Simulation summary

PET-OMat-S (machine-learned potential) run on rock-salt lanthanum monoantimonide (Fm-3m, No. 225), (001)-oriented surface, 9.8 Å film finished: surface formation energy = 0.5 J/m²
PET-OMAD-S (machine-learned potential) run on hexagonal CaCdPb (P-62m, No. 189), (10-10)-oriented surface, 13.3 Å film finished: surface formation energy = 0.7 J/m²
DFT-PBEsol run on RuGe (Pm-3m), (110) surface, 4.3 Å film (remark: doubtful: it includes the strain energy of another functional's geometry) finished: surface formation energy = 1.7 J/m²
DFT-PBEsol run on orthorhombic LiNO2 (Imm2, No. 44), (010)-oriented surface, 12.9 Å film (remark: doubtful: it includes the strain energy of another functional's geometry) finished: surface formation energy = 0.3 J/m²